Calculated properties

The etch reaction LaCl3(s) + Htfac(g) → LaCl2(tfac)(g) + HCl(g) (tfac = trifluoroacetylacetonate) of bulk LaCl3 (P63/m) was studied in HSE06-D3(BJ)//r2SCAN+rVV10 (remark: only r2SCAN+rVV10 has a lab check's verdict), where its net reaction energy per atom removed equals 3.10 eV. Within RPBE + transition-state theory with a kT/h prefactor, Si dangling bond back-bonded to one Ge, one O and one Si near the interface of HfO₂/SiO₂ on Si₀.₅Ge₀.₅(001) pseudomorphically strained to Si (0.4 Å into the Si0.5Ge0.5 from interface 4, the lower (001) face of Si0.5Ge0.5 against SiO2, total charge 0, reaction: Si• + H2O → Si-OH + H) (remark: one path at one site in one model; the released atom ends up bonded, not free; more than one step, with one saddle converged; not checked against measurements) is found to have a decadic logarithm of the forward rate constant in 1/s, corrected for zero-point energy, at 125 °C of 0.2, a decadic logarithm of the forward rate constant in 1/s, corrected for zero-point energy, at 400 °C of 5.7, a log10 k_−1 (k_−1 in s⁻¹, reverse step, ZPE-corrected) at 125 °C of -2.3 and a log10 k_−1 (k_−1 in s⁻¹, reverse step, ZPE-corrected) at 400 °C of 4.1. an ordinary carbon-carbon bond near the boundary between SiO₂ and the polar faces of the 4H polytype of SiC (model 4) (1.1 Å into the 4H-SiC from interface 1, the Si face, (0001), of 4H-SiC against SiO2, total charge 0, reaction: C-C + H2S → C-SH + H-C) was studied in HSE06 (remark: one path at one site in one model; an end point may not be fully relaxed; more than one step, with one saddle converged; the path dips below its end; not checked against measurements), where its energy of the transition state relative to the final state equals 1.76 eV. Within rev-vdW-DF2, solid-phase OsF₆ (molecular crystal, space group Pnma, Z = 4) (remark: this method missed its lab check on differences between like compounds; the crystal's electronic state is unsure; a free molecule's electronic state is unsure) is found to have a ΔZPE of sublimation of -4.1 kJ/mol. An O atom (bonded to 2 In and 1 Ga; 3.65 Å from the defect) at an O vacancy (charge 0; the missing O was bonded to 4 In; nearest metals In at 1.7 Å, In at 2.2 Å, In at 2.4 Å, In at 2.8 Å and In at 3.3 Å) in non-crystalline In-Ga oxide of metal composition In:Ga = 3:1 was studied in r2SCAN (remark: not checked against measurements; a learned potential made the glass; it may ionize in a larger cell; with the core hole its sign may differ), where its initial-state O 1s core-level binding energy shift relative to the O average in the defect-free film equals -0.27 eV and its O 1s binding energy shift in the initial-state approximation, relative to the same atom without the defect equals 0.04 eV. SnS-type Ge₂STe monolayer, GeS side up and GeTe side down (uniform polarization switching, lattice not relaxed along the path) was studied in r2SCAN+rVV10 (remark: not checked against measurements; the gap closes away from the polar form, so it's sensitive to the k-mesh), where its ferroelectric switching barrier equals 397.83 meV per 4-atom cell. The recoil ejection of SiHF from the surface of (100) face of Si₀.₅Ge₀.₅, 2×1 reconstructed and covered with one hydrogen per dimer atom, after gaining 3.3 HF units per square nanometer (1.22 nm² cell, 0 K, one simulation of a 5.479 eV kick along the outward normal to the whole SiHF unit, which is anchored by 2 Si-Ge bonds and whose Si sits 3.13 Å below the top atom) was studied in r2SCAN molecular dynamics, where its F_restoring on SiHF at t = 212.54 fs equals 0.03 eV/Å, its F_restoring on SiHF at t = 275.54 fs equals 0.02 eV/Å and its F_restoring on SiHF at t = 340.04 fs equals 0.00 eV/Å. Within CCSD(T)//ωB97X-D3(BJ), the protonolysis reaction Al(CH₃O)Cl₂(g) + CH₃OH(g) → Al(CH₃O)₂Cl(g) + HCl(g) is found to have a Δ_rH(298 K) of 19.0 kJ/mol. subsurface interstitial F in stepped Rh(211) (1.4 × 10¹⁴ F atoms/cm², most stable position down to a depth of 2.15 Å) was studied in rev-vdW-DF2 (remark: a host atom moved far off its site), where its vertical offset of F above the highest atoms of the clean substrate equals -1.98 Å, its F–Rh NN distance equals 2.05 Å and its net Bader charge of F equals -0.64 e. Within PBEsol, interstitial Cl at the 1/2⟨110⟩ edge dislocation in Ag (Fm-3m) (Burgers vector 1/2⟨110⟩, line along ⟨112⟩, glide plane (111), one defect per 9.9 Å of line) (remark: the same calculation in r2SCAN missed its lab check) is found to have a binding energy to the dislocation (positive = attractive) of 1.65 eV. A Zn atom (bonded to 5 O; to 4 O without the defect; 2.73 Å from the defect) at an O vacancy (charge +2; the missing O was bonded to 1 In and 3 Zn; nearest metals Zn at 2.3 Å, In at 2.3 Å, Zn at 2.6 Å, Zn at 2.7 Å and Zn at 2.7 Å) in amorphous In-Zn oxide (In:Zn = 1:3) was studied in r2SCAN (remark: not checked against measurements; a learned potential made the glass; without the cell's charged background, about 0.2 eV higher per unit of positive charge; with the core hole its sign may differ), where its initial-state Zn 1s core-level binding energy shift relative to the Zn average in the defect-free film equals 0.19 eV and its Zn 1s binding energy shift in the initial-state approximation, relative to the same atom without the defect equals 0.43 eV. Within LAK on r2SCAN geometries, an O atom (bonded to 4 In; 3.40 Å from the defect) at interstitial H (charge -1; as H on metal; nearest metals In at 1.7 Å, In at 2.5 Å, In at 3.1 Å, In at 3.3 Å and In at 3.4 Å) in non-crystalline In-Zn oxide of metal composition In:Zn = 5:1 (remark: such values missed their lab check; a learned potential made the glass; usually not the lowest form at this charge; includes a lasting rearrangement of the glass) is found to have a C_Q(¹⁷O) of 2.53 MHz. Pt at the Ba position in tetragonal BTO (P4mm, #99) was studied in r2SCAN (remark: the perfect host is probably unstable at 0 K), where its distance between Pt and its nearest neighbor O in the 0 charge state equals 2.03 Å and its Pt dopant offset from the lattice site at q = 0 equals 1.57 Å. Within RPBE on r2SCAN geometries, Mn migration by the vacancy mechanism in TiB2 (P6/mmm) (on Ti's site, paired with a vacancy of Ti) (remark: not checked against measurements; may not be converged with the cell's size) is found to have an impurity–vacancy binding energy (positive if attractive) of 0.22 eV. Within rev-vdW-DF2, SiH₂Cl₂* → SiHCl₂* + H* on Si-terminated C54-TiSi₂(111) with 15.4 F/nm² preadsorbed (surface cell area 1.36 nm²) (remark: this method missed its lab check on clean surfaces' barriers; the layer has a lower arrangement that the search missed; the surface itself rearranges; counts from the reactant's rearranged layer; may include a further rebuilding of the surface) is found to have an apparent activation energy relative to the gas-phase reactant of 1.11 eV. the reaction Co(iPr-amd)2(g) + 2/3 Si3H8(g) → CoSi2(s) + 2 HiPr-amd(g) + 5/3 H2(g) (HiPr-amd: N,N'-diisopropylacetamidine, iPr-amd: N,N'-diisopropylacetamidinate) was studied in RPBE//rev-vdW-DF2 (remark: this method missed its lab check, putting depositions too far uphill), where its electronic reaction energy ΔE_r equals -3.33 eV, its Gibbs free energy of reaction at 200 °C and 1 bar partial pressure of each gas equals -4.41 eV, its Gibbs free energy of reaction at 300 °C and 1 bar partial pressure of each gas equals -4.65 eV and its Gibbs free energy of reaction at 400 °C and 1 bar partial pressure of each gas equals -4.90 eV. gaseous Htriaz (name: 1,3-diisopropyltriazene) was studied in CCSD(T)//ωB97X-D3(BJ) (remark: not checked against measurements; more diffuse functions might bind the anion more; the ion is at best metastable), where its vertical detachment energy of the anion equals -0.11 eV. P at the Y position in rhombohedral yttrium oxyfluoride (R-3m, #166) was studied in HSE06, where its lowest stable charge state equals -2 e. Within DD-r2SCAN, a defect pair of a vacant O site and Ca at the Zr position in monoclinic zirconium dioxide (P2₁/c, #14) (most favourable atomic arrangement for each defect charge) (remark: not checked against measurements) is found to have a (-/2-) thermodynamic transition level above the valence band edge of 5.31 eV, a shift per unit pressure of the (-1/-2) defect level measured from the valence band edge, E_T − E_V of 10 meV/GPa and a pressure derivative of the (-1/-2) level depth below the conduction-band minimum of -8 meV/GPa. a single S adatom on Cu(110) was studied in transition-state theory on RPBE with r2SCAN+rVV10's prefactor (remark: the same calculation in r2SCAN+rVV10 missed its lab check on barriers), where its single-path hopping rate in the most favorable direction at 25 °C equals 5.9e+06 s⁻¹, its single-path hopping rate in the most favorable direction at 100 °C equals 8.3e+07 s⁻¹, its single-path hopping rate in the most favorable direction at 250 °C equals 1.7e+09 s⁻¹ and its single-path hopping rate in the most favorable direction at 400 °C equals 8.8e+09 s⁻¹. Interstitial Au in ScAl7N8 (Cm) (an ordered alloy) was studied in r2SCAN with HSE06 band edges (remark: a lower state may be missing; spin-orbit coupling matters here, and is left out; less sure for a partly filled d or f shell; a charge may not be stable; an unsure finite-size correction; the carriers may be the host's own; the host's gap may be too narrow), where its (3+/+) thermodynamic transition level above the valence band edge equals 0.17 eV and its (3+/+) thermodynamic transition level below the conduction band edge equals 5.17 eV. Within rev-vdW-DF2, the elementary step CH₂N* + * → HCN* + H* on Ni₂Al₃(10-11) with Al termination (remark: this method missed its lab check) is found to have an activation energy (E_a) relative to the adsorbed reactant state of 1.25 eV. An O atom (bonded to 1 In and 2 Zn; 2.88 Å from the defect) at interstitial H (charge +1; as a hydroxyl; nearest metals Ga at 2.4 Å, Zn at 2.6 Å, Ga at 2.7 Å, Ga at 2.9 Å and Zn at 3.0 Å) in amorphous oxide with a metal composition of In:Ga:Zn = 1:3:2 was studied in HSE06 on r2SCAN geometries (remark: such values missed their lab check; a learned potential made the glass), where its C_Q(¹⁷O) equals 4.25 MHz. Within PBEsol on HSE06 geometries, Li on Al's site next to Sc on Al's site in wurtzite AlN (P63mc) (charge 0, spin 1, about Cs symmetry, nucleus: Al with 4 N at 1.87 to 1.91 Å, 1.91 Å from the atom with the most spin, mean of 2 alike) (remark: the isotropic part lacks core polarization) is found to have an isotropic ²⁷Al HFCC of -8.69 MHz and a ²⁷Al anisotropic hyperfine constant b (A∥ = a + 2b) of 0.66 MHz. Within HSE06 ΔSCF on r2SCAN geometries, the metal atom (of those within 4 Å) whose 1s level changes most at interstitial H (charge +1) in amorphous oxide with a metal composition of In:Ga:Zn = 1:1:4 (remark: not checked against measurements; a learned potential made the glass; most sites include a lasting rearrangement of the glass) is found to have an intersite spread in the chemical shift of the In 3d photoelectron binding energy (1σ, restricted to the 5 sites where that atom is In) of 0.31 eV. a NH₃ adlayer on the Al/Cu-terminated (001) surface of η2-CuAl (axis setting b < c < a) (surface cell area 1.23 nm²) was studied in RPBE//rev-vdW-DF2 (remark: not checked against measurements), where its average adsorption energy per adsorbate at a coverage of 0.8 nm⁻² (negative if bound) equals -0.74 eV, its average adsorption energy per adsorbate at a coverage of 4.1 nm⁻² (negative if bound) equals -0.50 eV, its average adsorption energy per adsorbate at a coverage of 5.7 nm⁻² (negative if bound) equals -0.31 eV and its average adsorption energy per adsorbate at a coverage of 6.5 nm⁻² (negative if bound) equals -0.22 eV. Within HSE06, a defect pair of a substitutional S dopant and a substitutional O dopant in cubic diamond (carbon) (charge +1, spin 1/2, about Cs symmetry, nucleus: C with 3 C at 1.48 to 1.50 Å, with the most spin) is found to have a ¹³C hyperfine A-tensor eigenvalue closest to zero of 97.8 MHz, a middle principal component of the carbon-13 HFC tensor (ordered by magnitude) of 98.3 MHz, an A(¹³C) principal value (largest in magnitude) of 329 MHz and a core-polarization contribution to the ¹³C isotropic hyperfine coupling constant of -91.8 MHz. Within r2SCAN on r2SCAN+rVV10 geometries, an O atom (in C3H8AlO2; bonded to H and Al) of the adsorbed product of the step O-AlMe(OiPr)* + H2O → O-Al(OH)(OiPr)* + CH4 (earlier: AlMe2(OiPr) monomer binds at O-H and loses Me as CH4) on amorphous Ta₂O₅ with a surface OH density of 4.7 nm⁻² (θ = 0.79 nm⁻²) (remark: one small patch, and a learned potential made the glass; the surface is metastable, as it has a lower form; the product may have lower forms) is found to have a ground-state q_Bader(O) of -1.45 e, a final-state Bader charge of O, including the core-hole charge of -0.87 e and an increase in the adsorbate's Bader electron population with the core hole (an overestimate of the charge transfer) of 0.12. Within rev-vdW-DF2, the reaction HCOOH* → HCOO* + H* on Ru(10-15) precovered with 2.2 tmm per nm² (1.35 nm² cell, tmm: trimethylenemethane) (remark: the layer has a lower arrangement that the search missed; the barrier may be too high, as the path starts above the reactants' lowest state; counts from the reactant's rearranged layer; the top may be too high, as its layer is in a higher form than the reactant's; the search may have missed a lower arrangement of the layer) is found to have a transition-state O–H bond length for the bond being broken of 1.31 Å, a magnitude of the imaginary vibrational wavenumber at the saddle point, slab kept rigid of 1208 cm-1, a net Bader charge of the adsorbate at the transition state of -0.37 e and a ΔE_ZPE‡ for the forward reaction of -0.19 eV. Within r2SCAN, amorphous indium hafnium oxide (In:Hf = 5:1 in atomic ratio) with interstitial hydrogen (E_F at CBM, ½H₂ as reference state, 155-atom structure no. 5) (remark: a learned potential made the glass; the activation energy is too high, to judge by measurements on In-Ga-Zn oxides) is found to have a sum of the lowest formation energy and the long-range migration barrier, charge +1 of 0.07 eV. F substituting for S at an intrinsic stacking fault (ISF) on (111) in cubic ZnS (zinc sulphide) (F-43m, #216) (in the q = +1 charge state) was studied in r2SCAN (remark: not checked against measurements), where its dopant segregation energy at the site closest to the fault plane, taken from the side of the polar fault with the lower dopant energy, negative values meaning segregation is favored equals -0.007 eV and its minimum segregation energy over sites near the planar fault, for the side of the polar fault on which the defect has the lower energy, negative if bound to the fault equals -0.020 eV. Within HSE06, a defect pair of a Si-on-C antisite defect and a Si-on-C antisite defect in 4H-silicon carbide (4H polytype, charge +1, spin 1/2, on the hexagonal site of C and the hexagonal site of C, about Cs symmetry, nucleus: Si with 4 Si at 2.17 to 2.22 Å, part of the defect and with the most spin, mean of 2 alike) (remark: the isotropic part lacks core polarization) is found to have an isotropic hyperfine constant a(²⁹Si) of -27.3 MHz and an anisotropic ²⁹Si hyperfine constant b (A∥ = a + 2b) of -27.4 MHz.